Calculated properties

- alpha-aluminum oxide, lithium-for-aluminum substitution (LiAl), net charge -2 per defect, number density 1 x 10^20/cm^3, scattering by free charge carriers excluded: r2SCAN + T-matrix and Boltzmann transport (remark: this method missed its lab check on dopants that give free carriers) mean phonon-defect scattering rate τ⁻¹ at 2 THz from the mass perturbation VM alone 0.037 ns⁻¹, mean phonon-defect scattering rate τ⁻¹ at 3 THz from the mass perturbation VM alone 0.19 ns⁻¹, mean phonon-defect scattering rate τ⁻¹ at 4 THz from the mass perturbation VM alone 0.59 ns⁻¹, mean phonon-defect scattering rate τ⁻¹ at 6 THz from the mass perturbation VM alone 3.3 ns⁻¹, mean phonon-defect scattering rate τ⁻¹ at 8 THz from the mass perturbation VM alone 14 ns⁻¹, mean phonon-defect scattering rate τ⁻¹ at 12 THz from the mass perturbation VM alone 22 ns⁻¹
- cubic indium(III) oxide, hydrogen-for-oxygen substitution (HO), net charge +1 per defect, number density 1 x 10^20/cm^3, scattering by free charge carriers excluded: PBEsol (partly with r2SCAN force constants) + T-matrix and Boltzmann transport (remark: the same calculation in r2SCAN missed its lab check on dopants that give free carriers; rough, as an atom is too loosely held to be harmonic) mean phonon-defect scattering rate τ⁻¹ at 0.5 THz from the mass perturbation VM alone 0.00028 ns⁻¹, mean phonon-defect scattering rate τ⁻¹ at 1 THz from the mass perturbation VM alone 0.0042 ns⁻¹, mean phonon-defect scattering rate τ⁻¹ at 1.5 THz from the mass perturbation VM alone 0.020 ns⁻¹, mean phonon-defect scattering rate τ⁻¹ at 2 THz from the mass perturbation VM alone 0.060 ns⁻¹, mean phonon-defect scattering rate τ⁻¹ at 3 THz from the mass perturbation VM alone 0.19 ns⁻¹, mean phonon-defect scattering rate τ⁻¹ at 4 THz from the mass perturbation VM alone 0.23 ns⁻¹